r²SCAN gives MgAgP2O7 in C2, #5 (temperature: 600 K) a frequency at which the normalised accumulated lattice thermal conductivity reaches 50% of 76 cm-1 and a frequency at which the normalised accumulated lattice thermal conductivity reaches 90% of 320 cm-1.
r²SCAN predicts that Co5B16 in Pmma, #51 (temperature: 600 K) has a frequency at which the normalised accumulated lattice thermal conductivity reaches 50% of 118 cm-1 and a frequency at which the normalised accumulated lattice thermal conductivity reaches 90% of 432 cm-1.
r²SCAN+U predicts that alpha-CoV2O6 in C2/m (at 600 K) has a frequency at which the normalised accumulated lattice thermal conductivity reaches 50% of 117 cm-1 and a frequency at which the normalised accumulated lattice thermal conductivity reaches 90% of 709 cm-1.
r²SCAN gives Sm3BO3S3 in P-1, #2 (temperature: 300 K) a frequency at which the normalised accumulated lattice thermal conductivity reaches 50% of 46 cm-1 and a frequency at which the normalised accumulated lattice thermal conductivity reaches 90% of 115 cm-1.
r²SCAN predicts that Ga2Ca3P4 in Pnnm, #58 (temperature: 300 K) has a frequency at which the normalised accumulated lattice thermal conductivity reaches 50% of 58 cm-1 and a frequency at which the normalised accumulated lattice thermal conductivity reaches 90% of 161 cm-1.
r²SCAN gives Ag3Mg2PtO6 in C2/m (at 300 K) a frequency at which the normalised accumulated lattice thermal conductivity reaches 50% of 50 cm-1 and a frequency at which the normalised accumulated lattice thermal conductivity reaches 90% of 189 cm-1.
r²SCAN gives Y2BaSi2O7F2 in P-1, #2 (temperature: 600 K) a frequency at which the normalised accumulated lattice thermal conductivity reaches 50% of 54 cm-1 and a frequency at which the normalised accumulated lattice thermal conductivity reaches 90% of 265 cm-1.
r²SCAN+U predicts that CaNi3(P2O7)2 in P21/c (at 300 K) has a frequency at which the normalised accumulated lattice thermal conductivity reaches 50% of 68 cm-1 and a frequency at which the normalised accumulated lattice thermal conductivity reaches 90% of 178 cm-1.
r²SCAN+rVV10 gives In2Te2S in Imm2, #44 (temperature: 300 K) a frequency at which the normalised accumulated lattice thermal conductivity reaches 50% of 32 cm-1 and a frequency at which the normalised accumulated lattice thermal conductivity reaches 90% of 61 cm-1.
r²SCAN+rVV10 predicts that Ba2GeAs2 in P21/c (at 600 K) has a frequency at which the normalised accumulated lattice thermal conductivity reaches 50% of 33 cm-1 and a frequency at which the normalised accumulated lattice thermal conductivity reaches 90% of 77 cm-1.
r²SCAN+U gives monoclinic CoBa2Si2O7 (temperature: 300 K) a frequency at which the normalised accumulated lattice thermal conductivity reaches 50% of 47 cm-1 and a frequency at which the normalised accumulated lattice thermal conductivity reaches 90% of 149 cm-1.
r²SCAN+U predicts that TiNiF6 in R-3, #148 (temperature: 600 K) has a frequency at which the normalised accumulated lattice thermal conductivity reaches 50% of 75 cm-1 and a frequency at which the normalised accumulated lattice thermal conductivity reaches 90% of 276 cm-1.